Computed values

| Crystal | Space group | Method | Result |
|---|---|---|---|
| TiAuAl | F-43m | DFT-r2SCAN | mean phonon frequency (Ti) 238 cm-1; mean phonon frequency (Au) 115 cm-1; mean phonon frequency (Al) 271 cm-1 |
| Na6WO6 | R-3 | DFT-r2SCAN | mean phonon frequency (Na) 225 cm-1; mean phonon frequency (W) 181 cm-1; mean phonon frequency (O) 420 cm-1 |
| paramontroseite VO2 | - | r²SCAN+U | mean phonon frequency (V) 300 cm-1; mean phonon frequency (O) 459 cm-1 |
| Ba2BiF8 | Imm2 | DFT-r2SCAN | mean phonon frequency 202 cm-1; Debye temperature of the mean phonon frequency 387 K; widest phonon gap 29 cm-1; zero point energy 37.5 meV/atom; isochoric specific heat at 298 K 0.392 J/(g K) |
| Rb2S5 | P212121 | r²SCAN+rVV10 | mean phonon frequency (Rb) 74 cm-1; mean phonon frequency (S) 217 cm-1 |
| TaBe3 | R-3m | DFT-r2SCAN | mean phonon frequency (Ta) 151 cm-1; mean phonon frequency (Be) 515 cm-1 |
| botallackite (Cu2(OH)3Cl) | - | r²SCAN+rVV10 | mean phonon frequency (Cu) 197 cm-1; mean phonon frequency (O) 467 cm-1; mean phonon frequency (H) 1658 cm-1; mean phonon frequency (Cl) 133 cm-1 |
| Y2O2(SeO4) | I41/acd | DFT-r2SCAN | mean phonon frequency (Y) 187 cm-1; mean phonon frequency (Se) 338 cm-1; mean phonon frequency (O) 450 cm-1 |